Simulation summary

[ωB97X-D3(BJ)] gaseous HfCl3(NH2)⁻, doublet, anion of: amidotrichlorohafnium: zero-point energy = 0.748 eV, lowest harmonic wavenumber = 52 cm-1, highest harmonic wavenumber = 3676 cm-1
[ωB97M-V//r2SCAN+rVV10] otherwise H-covered Ge(110), reaction SiH2Cl* → SiH* + HCl(g) (elimination from an adsorbed fragment; the group's Cl leaves with one of its own H atoms) at two bonded surface atoms (Ge-SiH2Cl and Ge-H), 1.36 nm² cell (remark: not checked against measurements): activation barrier = 3.21 eV, reverse barrier (from the adsorbed products) = 0.37 eV, overall barrier (largest rise from any state to a later one, desorption included) = 3.21 eV